Simulation summary

## TiTa2Al9 (Fmmm, #69)
DFT-PBEsol results
lowest Γ-point phonon frequency excluding acoustic modes (imaginary reported as negative): 100.7 1/cm

## InCuO (Cmme, #67), at 6 GPa
SevenNet-l3i5 (machine-learned potential) results
remark: doubtful: it relaxed to a cell whose proportions differ from the given one's by over 8%
cell volume per atom: 14 Å^3/atom

## NbCo2Al (P4/mmm, #123)
DFT-PBE results
mean density of states in a window of roughly ±0.2 eV centred on E_F: 0.747 states/eV per atom
average Fermi velocity: 3.778 10⁵ m/s
Voigt–Reuss–Hill shear modulus: 91.78 GPa
aggregate Young's modulus Y (VRH): 237.8 GPa
elastic stiffness c11: 305.4 GPa
elastic stiffness c12: 130.6 GPa

## Ga4Al2P5As (Cm, #8)
DFT-PBEsol results
remark: doubtful
electron band mass: 0.16 m0

## Mg3CdNi2Te6 (Pm, #6)
SevenNet-l3i5 (machine-learned potential) results
bulk modulus B_0: 37 GPa

## bismuth selenoiodide (Pnma, #62)
PBE+D3(BJ) results
remark: doubtful
direction-averaged hole mass m_h (harmonic mean): 0.583 m0

## ScYAl2O6 (P-3m1, #164)
DFT-PBEsol results
cell volume per atom: 11 Å^3/atom

## Hf3TiS8 (P2/m), +0.75% biaxial strain in the (001) plane
PET-OMAD-S+D3(BJ) (machine-learned potential) results
E(ε) − E(0): 1.064 meV per atom
average in-plane stress (tensile positive): 1.166 GPa